Simulation summary

* orthorhombic GaAlAsSb [No. 25], uniaxial [100] strain of -0.75%: DFT-PBEsol longest distance from Sb to its first shell of neighbours 2.631 Å, mean transverse strain 0.183 %